HSE06 run on BaRuIn3 (Pm-3m), neutral Ru vacancy, 40-atom cell, from the pure elements (remark: doubtful: it includes the strain energy of another functional's geometry) finished: E_form = 0.65 eV
PBEsol run on Nb2CoAl3 (P63/mmc), (10-10) surface, 4.4 Å film finished: magnetic moment per atom = 0.11 Bohr magnetons per atom
r2SCAN run on Pb2Sn2SeTe2S (Pm) finished: median optical excitation energy = 2.098 eV
HISS run on ScTi2PtN (I4/mcm), (100) face, 8.5-Å-thick slab finished: density of states within about 0.2 eV of the Fermi energy = 0.202 states/eV per atom
r²SCAN+SOC run on HfZrGe2 (Pmc21) finished: density of states within about 0.2 eV of the Fermi energy = 0.186 states/eV per atom
SevenNet-0 (machine-learned potential) run on Sc4Zr3TiCo8 (Pm-3m) finished: volume per atom = 15.5 A^3/atom
HSE06+D3(BJ) run on ICl (Cmcm) finished: theoretical maximum gap around the Fermi energy = 2.618 eV, theoretical highest occupied to lowest unoccupied eigenvalue gap = 2.618 eV
HSE06 run on GdPdSn (P-62m) finished: magnetic moment per atom = 2.40 Bohr magnetons per atom
r2SCAN run on LuScTa2O8 (P2) finished: Hill shear modulus = 70.37 GPa, VRH-averaged elastic modulus E = 185.7 GPa, energy relative to the composition-weighted average of ScTaO4 and LuTaO4 in their P2/c forms = 9.710 meV/atom, ν_VRH = 0.319, speed of sound (longitudinal, polycrystalline) = 5.720 km/s, transverse acoustic velocity v_T in polycrystalline form = 2.947 km/s
r²SCAN+D3(BJ)-ATM+SOC run on BaZn3Ga (I4mm), (100) surface, 6.7 Å film finished: surface energy per unit area = 0.92 J/m²
r2SCAN run on BiVO4 (C2), (100) face, 6.3-Å-thick slab finished: surface energy per unit area = 0.38 J/m²
HSE06 run on RhCo8S8 (I4/mmm), Zn substituting for Co, 1 in 16 (remark: doubtful: the cell isn't fully relaxed) finished: density of states within about 0.4 eV of the Fermi energy = 0.246 states/eV per atom
PBEsol run on Ag5PdAl9 (R3) finished: formation energy = -0.14 eV atom⁻¹
PBEsol run on IrRh2In3 (Cmmm), (010) surface, 13.1 Å film finished: surface energy per unit area = 1.45 J/m²
HISS run on Fe2CoPt (I-4m2) (remark: doubtful: the cells may be in different spin or electronic states, so their differences needn't come from the stated change) finished: density of states within about 0.2 eV of the Fermi energy = 0.291 states/eV per atom, spin polarisation near the Fermi level = -40.70 %, maximum spin magnetic moment on a single atom = 3.436 μB
PBEsol run on Pd2TeSe2S (P2_1), (100) face, 12.2-Å-thick slab finished: mean NN distance = 2.379 Å, geometric slab thickness excluding atomic radii = 11.03 Å, shortest interatomic contact = 2.237 Å